{"formula": "C6H4ClNO", "sg": "P21", "case": "+2% biaxial strain in the (100) plane, other dimensions held", "xc": "DD-r2SCANH", "calculated energy gap [eV]": 3.59}
{"formula": "ScRhSnAl4", "sg": "P4/mmm, #123", "case": "-1% isotropic strain within the (100) plane", "xc": "HISS", "calculated energy gap [eV]": 0.00}
{"formula": "GeC", "sg": "P3m1, #156", "case": "under an applied pressure of 4 GPa", "xc": "GW (G0W0@r2SCAN)", "calculated energy gap [eV]": 2.58}
{"formula": "Rh", "case": "uniaxial ε_[111] = +2.4%, ε⊥ = 0", "observed": "unstrained Rh (Fm-3m): band gap 0 eV (a metal, no gap)", "xc": "HSE06", "calculated energy gap [eV]": 0.00}
{"formula": "Cd3SbCl3", "sg": "Pm-3m, #221", "xc": "sX-LDA", "calculated energy gap [eV]": 0.00}
{"formula": "AlGaSSe2", "sg": "Pmm2, #25", "xc": "HSE06", "calculated energy gap [eV]": 3.13}
{"formula": "NiAs-type AlAs", "sg": "P63/mmc", "observed": "AlAs (F-43m): band gap 2.16 eV (298 K)", "xc": "HSE06", "calculated energy gap [eV]": 0.00}
{"formula": "Mo3Ru4Zn", "sg": "R-3m, #166", "xc": "r²SCAN", "calculated energy gap [eV]": 0.00}
{"formula": "AgCuMgSiSe4", "sg": "I-4, #82", "xc": "HSE06", "calculated energy gap [eV]": 1.88}
{"formula": "W2MoTe6", "sg": "P-6m2, #187", "xc": "HSE06", "calculated energy gap [eV]": 1.27}
{"formula": "Ba3SSe2", "sg": "P-3m1, #164", "case": "under biaxial strain of +2% in the (11-20) plane, other dimensions fixed", "xc": "PBEsol0", "calculated energy gap [eV]": 3.46}
{"formula": "Mn2Fe5Pt", "sg": "P4mm, #99", "xc": "r²SCAN", "remark": "doubtful: the cell isn't fully relaxed", "calculated energy gap [eV]": 0.00}
{"formula": "C5H12N2S", "sg": "P21/c, #14", "case": "under an applied pressure of 1 GPa", "xc": "HSEsol", "calculated energy gap [eV]": 5.05}
{"formula": "Gd2CN2O2", "sg": "P-3m1, #164", "xc": "HSE06", "calculated energy gap [eV]": 4.97}
{"formula": "Sr2Pt3LiAs4", "sg": "P-4m2, #115", "xc": "LDA", "calculated energy gap [eV]": 0.00}
{"formula": "TiCrIr6", "sg": "P-6m2", "xc": "rev-vdW-DF2+SOC", "calculated energy gap [eV]": 0.00}
{"formula": "ordered Cd0.8Hg0.2Te0.4Se0.6", "sg": "Cm, #8", "case": "under biaxial strain of +3% in the (100) plane, other dimensions fixed", "xc": "r²SCAN", "remark": "doubtful: the gap is so narrow that the bands may be crossed or inverted", "calculated energy gap [eV]": 0.05}
{"formula": "C4H20Cl6Ir2O6", "sg": "P-1", "xc": "r2SCAN+rVV10", "calculated energy gap [eV]": 2.40}
{"formula": "rocksalt YN", "sg": "Fm-3m, #225", "observed": "band gap 1.5 eV", "xc": "PBE0", "calculated energy gap [eV]": 1.75}
{"formula": "1T-TaS2", "sg": "P-3m1, #164", "case": "uniaxial ε_[11-20] = +2%, ε⊥ = 0", "xc": "r2SCAN+D3(BJ)", "calculated energy gap [eV]": 0.00}
{"formula": "ordered Hg0.25Cd0.75Se0.5Te0.5", "sg": "R3m, #160", "case": "lattice parameters set to HgZn3Se2Te2 values", "xc": "HSE06", "calculated energy gap [eV]": 0.86}
{"formula": "C2As4O4Se3", "sg": "C2/c, #15", "xc": "HSE06+D3", "calculated energy gap [eV]": 1.57}
{"formula": "ordered AlSb0.25As0.75", "sg": "Amm2, #38", "xc": "r²SCAN", "calculated energy gap [eV]": 1.14}
{"formula": "LuAlH6", "sg": "R-3m, #166", "xc": "DD-r2SCANH", "calculated energy gap [eV]": 3.26}